Simulation summary

LuRbPo2 [R-3m]; LC-ωPBE; cell volume per atom: 38 Å^3/atom
Ba3Au [Cmcm], (110) surface, 8.4 Å film; HSE06; calculated VBM–CBM gap: 0.0 eV
AlGaTi [I41/amd]; LDA; density of states within about 0.4 eV of the Fermi energy: 0.454 states/eV per atom
IrAg2CuAl4 [P3m1], (11-20) surface, 4.2 Å film; HSE06 (remark: doubtful: it includes the strain energy of another functional's geometry); surface energy γ: 1.2 J/m^2
WTaS2Se2, neutral missing Se atom (next to 1 Ta and 2 W) in a sheet, periodic cell with 36 atoms; PBEsol (remark: doubtful: the cell isn't fully relaxed); WF: 5.5 eV
AlV6Ge [Pm-3], neutral missing Ge atom, 32-atom supercell, elemental reference states; MACE-MPA-0 (machine-learned potential); ΔE_f: 4.1 eV
HfRh3B [Pm-3m], Zr substituting for Hf, 1 in 7; r2SCAN; ΔE_sub: 0.1 eV
InAgSr6 [C2/m], neutral missing Ag atom, periodic cell with 32 atoms; HSE06; density of states within about 0.4 eV of the Fermi energy: 0.821 states/eV per atom
In2Ni2Mg3 [R-3m], neutral missing In atom, 28-atom supercell, elemental reference states; PBEsol; ΔE_f: 1.9 eV
NiCr2B2 [Immm], (100) slab, film thickness 10.6 Å; LDA; density of states within about 0.2 eV of the Fermi energy: 0.756 states/eV per atom
SnHf4S7Se3 [P3m1], neutral missing Se atom (site 2 of 3), periodic cell with 45 atoms; r²SCAN+D3(BJ); mean radial displacement of the defect's first coordination shell (positive outward): 0.350 Å; largest atomic shift in the host crystal: 0.367 Å
HfMoCr4 [F-43m], neutral Mo vacancy, 24-atom cell, from the pure elements; PBEsol; ΔE_f: 4.4 eV
CuC2NH2Br [P-1], atomically thin sheet, 1 monolayer; revTPSS; CBM depth below vacuum: 3.5 eV
Mg4Ni2PdCu [C2/m]; SG4; density of states within about 0.4 eV of the Fermi energy: 0.463 states/eV per atom
PtRb4As2 [R-3m], (11-20) slab, film thickness 8.7 Å; PBEsol; WF: 2.4 eV
KPF6 (potassium hexafluorophosphate) [R-3], (11-20) slab, film thickness 14.6 Å; r2SCAN; CBM depth below vacuum: 1.2 eV
CoZrScSi2 [C2/m], (010) slab, film thickness 7.7 Å; HSEsol; density of states within about 0.2 eV of the Fermi energy: 0.471 states/eV per atom
V9Te8 [P1], Bi substituting for V (site 1 of 9), 1 in 18; HSE06 (remark: doubtful); total spin moment per cell: 24 μ_B; largest single-site spin moment (m_max): 2.538 μ_B
AlCu2Ag [P4mm], neutral missing Cu atom (8-fold site), periodic cell with 32 atoms; BEEF-vdW; density of states within about 0.4 eV of the Fermi energy: 0.280 states/eV per atom
Al5As3Sb2 [Imm2], (010) surface, 10.4 Å film; HISS; ionisation energy: 5.8 eV
Rb2TeO2F4 [C2/m]; PBEsol; formation energy per atom: -2.1 eV per atom
VSe2 (vanadium diselenide), I incorporated on the Se sublattice in a sheet, with 4.17% iodine; HISS (remark: doubtful); calculated widest band gap in the vicinity of the Fermi level: 0.865 eV; calculated HOMO-LUMO gap: 0.865 eV
Cd2SeTe [Cm], (010) surface, 4.5 Å film; PBEsol; CBM depth below vacuum: 3.5 eV
Ga3NiSr [I4mm], (100) slab, film thickness 4.3 Å; r²SCAN+rVV10; calculated VBM–CBM gap: 0.0 eV
RbAlO2 (rubidium aluminate) [I-42d], (110) slab, film thickness 15.8 Å; WC (remark: doubtful: it includes the strain energy of another functional's geometry); surface energy γ: 1.3 J/m^2
Sn4GeC3 [Cm]; r2SCAN; formation energy per atom: 0.7 eV per atom
VTi7CN7 [R3m]; HSE06; formation energy per atom: -1.6 eV per atom
CuPS [Pnma], (010) slab, film thickness 8.8 Å; HSE06; density of states within about 0.2 eV of the Fermi energy: 0.209 states/eV per atom
MnCaSrO4 [I4mm], neutral antisite Mn on the Sr sublattice, 28-atom supercell, elemental reference states; optB88-vdW (remark: doubtful: it includes the strain energy of another functional's geometry); ΔE_f: 4.7 eV
Cu9Ag2Ca [C2/m], neutral missing Cu atom (site 3 of 3), periodic cell with 36 atoms; PBEsol; density of states within about 0.4 eV of the Fermi energy: 0.330 states/eV per atom
LaC8 [P6/mmm], (10-11) slab, film thickness 9.5 Å; HSEsol; WF: 1.8 eV
GeO (germanium(II) oxide) [Pca21]; rVV10 (remark: doubtful); electron band mass: 0.91 m_0